DFT results

Compound, Space group, System, Theory, Remark, Result, measured
trigonal NbZrTaO6, "P3m1, trigonal", -, WC, -, density of states within about 0.2 eV of the Fermi energy 0.719 states/eV per atom, -
tetragonal MoPd2NiGe2, "P-4m2, tetragonal", -, DFT (r2SCAN), -, density of states within about 0.2 eV of the Fermi energy 0.990 states/eV per atom, -
tetragonal gallium antimonide, "I-4m2, tetragonal", 1.5 GPa, DFT (LDA), -, density of states within about 0.2 eV of the Fermi energy 0.387 states/eV per atom; mean Fermi velocity ⟨v_F⟩ 12.04 10⁵ m/s, -
L12 Pd3Fe, Pm-3m, -1.2% biaxial strain in the (001) plane, DFT (PBE), -, density of states within about 0.2 eV of the Fermi energy 0.916 states/eV per atom; mean Fermi velocity ⟨v_F⟩ 2.957 10⁵ m/s; spin polarization near the Fermi level -50.24 %; largest on-site spin moment 3.284 μ_B; E(ε) − E(0) 2.682 meV atom⁻¹; mean biaxial stress (tension positive) -2.442 GPa, "unstrained Pd3Fe (Cu3Au type, Pm-3m): ordered moment = 2.86 μB (for Fe)"
Fe4CoPtNi4, Pm, -, DFT (PBEsol), -, density of states within about 0.2 eV of the Fermi energy 0.791 states/eV per atom; spin polarization near the Fermi level -52.38 %; largest on-site spin moment 2.778 μ_B, -
tetragonal ordered Hf0.5Zr0.5C, "P4/mmm, tetragonal", -1.2% axial strain in the [001] direction, PW91, -, density of states within about 0.2 eV of the Fermi energy 0.139 states/eV per atom, -
GeInSbS4, I-4m2, -, DFT (PBE), doubtful, density of states within about 0.2 eV of the Fermi energy 0.091 states/eV per atom, -
tetragonal Ti2NbCN2, "I4mm, tetragonal", -, DFT (r2SCAN), -, density of states within about 0.2 eV of the Fermi energy 0.305 states/eV per atom, -
Sr2CrSnO6, Fm-3m, -, DFT (LDA), -, density of states within about 0.2 eV of the Fermi energy 0.426 states/eV per atom; spin polarization near the Fermi level 100 %; largest on-site spin moment 1.858 μ_B, -
monoclinic PtNi3SiGe3, "Pm, monoclinic", (001) in-plane biaxial strain of -2.4%, DFT (PBEsol), -, density of states within about 0.2 eV of the Fermi energy 0.346 states/eV per atom; E(ε) − E(0) 12.62 meV atom⁻¹; mean biaxial stress (tension positive) -6.175 GPa, -
orthorhombic NbCoCu, "Imma, orthorhombic", "+1.6% biaxial strain parallel to (001), zero out-of-plane strain", DFT (LDA), -, density of states within about 0.2 eV of the Fermi energy 1.360 states/eV per atom; largest on-site spin moment 0.001 μ_B, -
orthorhombic ordered Ta0.5Nb0.5O2, "Cmmm, orthorhombic", 10 GPa, LAK, -, density of states within about 0.2 eV of the Fermi energy 0.430 states/eV per atom, -
rhombohedral Al2PBi, "R3m, rhombohedral", -, DFT (PBE), -, density of states within about 0.2 eV of the Fermi energy 0.050 states/eV per atom, -
IrPdSi2, Pmc21, -, DFT (r2SCAN), -, density of states within about 0.2 eV of the Fermi energy 0.200 states/eV per atom, -
hexagonal Mg7Li, "P-6m2, hexagonal", -, LAK, -, density of states within about 0.2 eV of the Fermi energy 0.325 states/eV per atom, -
LiNbNCl, P-6m2, -, revPBE, -, density of states within about 0.2 eV of the Fermi energy 0.517 states/eV per atom, -
rock-salt HfC, Fm-3m, "+1% biaxial strain in the (110) plane, other dimensions held", WC, -, density of states within about 0.2 eV of the Fermi energy 0.145 states/eV per atom, -
rhombohedral silver, "R-3m, rhombohedral", -, DFT (r2SCAN), -, density of states within about 0.2 eV of the Fermi energy 0.270 states/eV per atom; mean Fermi velocity ⟨v_F⟩ 13.63 10⁵ m/s, -
orthorhombic MgHfZr2, "Pmm2, orthorhombic", -, SCAN, -, density of states within about 0.2 eV of the Fermi energy 1.067 states/eV per atom, -
Co2NiSi6, I4/mmm, -, DFT (r2SCAN), -, density of states within about 0.2 eV of the Fermi energy 0.229 states/eV per atom, -
monoclinic PtGeNi2Si4, "P2/m, monoclinic", -, DFT (LDA), -, density of states within about 0.2 eV of the Fermi energy 0.329 states/eV per atom, -
Cr3SiP, P-421m, -, r2SCAN+rVV10, doubtful, density of states within about 0.2 eV of the Fermi energy 0.439 states/eV per atom; spin polarization near the Fermi level 52.50 %; largest on-site spin moment 2.506 μ_B, -
tetragonal ScNbSi4, "I4/mmm, tetragonal", -, DFT (PBEsol), -, density of states within about 0.2 eV of the Fermi energy 0.542 states/eV per atom, -
monoclinic Hf2ZrSe3Te3, "Cm, monoclinic", -2% axial strain in the [010] direction, PBE+D3(BJ), -, "density of states within about 0.2 eV of the Fermi energy 0.228 states/eV per atom; E(ε) − E(0) 2.638 meV atom⁻¹; uniaxial stress (+ tensile, − compressive) -1.565 GPa", -
trigonal Ga2NP, "P3m1, trigonal", (0001) in-plane biaxial strain of -1%, DFT (PBEsol), -, density of states within about 0.2 eV of the Fermi energy 0.086 states/eV per atom; E(ε) − E(0) 2.360 meV atom⁻¹; mean biaxial stress (tension positive) -2.412 GPa, -
hexagonal ZrMoN2, "P-6m2, hexagonal", -, WC, -, density of states within about 0.2 eV of the Fermi energy 0.260 states/eV per atom; mean Fermi velocity ⟨v_F⟩ 2.239 10⁵ m/s, -
RuAl, Pm-3m, on the lattice of CoAl, AM05, -, density of states within about 0.2 eV of the Fermi energy 0.631 states/eV per atom; mean Fermi velocity ⟨v_F⟩ 6.726 10⁵ m/s, -
LaFe3Pb2, P6/mmm, at 3 GPa, optB88-vdW, -, density of states within about 0.2 eV of the Fermi energy 0.917 states/eV per atom; spin polarization near the Fermi level -17.16 %; largest on-site spin moment 2.292 μ_B, -
cubic LiOsSi2O6, "Fm-3m, cubic", -, DFT (r2SCAN), -, density of states within about 0.2 eV of the Fermi energy 0.280 states/eV per atom, -
orthorhombic TiMoSi4, "Amm2, orthorhombic", -, DFT (PBE), -, density of states within about 0.2 eV of the Fermi energy 0.582 states/eV per atom, -
NbGe2Sb, R3m, on the lattice of VGe2Sb, DFT (r2SCAN), -, density of states within about 0.2 eV of the Fermi energy 0.497 states/eV per atom; mean Fermi velocity ⟨v_F⟩ 3.670 10⁵ m/s, -
TaVN2, Cm, -, DFT (PBEsol), -, density of states within about 0.2 eV of the Fermi energy 0.418 states/eV per atom, -